## Nb2Pt3 in C2/m, Fe substituting for Pt (next to 8 Nb and 4 Pt), 1 in 21
PBEsol results
substitution energy: 1.67 eV

## Pt2B in P63/mmc, #194, Sb at the Pt position (Sb_{Pt}), 1-in-16 replacement
optPBE-vdW results
remark: doubtful: it includes the strain energy of another functional's geometry
substitution energy: 0.81 eV

## Sr4Ti4O11 in Pmm2, #25, P at the O position (P_{O}) (site 1 of 5), 1-in-22 replacement
HSE06 results
remark: doubtful: it includes the strain energy of another functional's geometry
substitution energy: 5.30 eV

## WRuB4 in P-6m2, #187, vanadium at the W position, 1-in-4 replacement
PET-MAD-S 1.6 (machine-learned potential) results
substitution energy: 0.14 eV

## W2VReS8 in Pmm2, #25, Br at the S position (Br_{S}) (site 4 of 4), 1-in-16 replacement
MACE-MPA-0+D3(BJ) (machine-learned potential) results
substitution energy: 0.34 eV

## Cs2SnHgBr6 in Fm-3m, #225, Sb at the Sn position (Sb_{Sn}), 1-in-4 replacement
r²SCAN+D3(BJ) results
remark: doubtful: the k-mesh, or the interpolation on it, may be too coarse
substitution energy: 0.54 eV

## ScIrO4 in P21/c, #14, Pd at the Ir position (Pd_{Ir}), 1-in-8 replacement
PBEsol results
remark: doubtful: the cell isn't fully relaxed
substitution energy: 1.37 eV

## stannite Cu2HgSiTe4 in I-42m, #121, Cl at the Te position (Cl_{Te}), 1-in-16 replacement
PET-OMat-S (machine-learned potential) results
substitution energy: 0.01 eV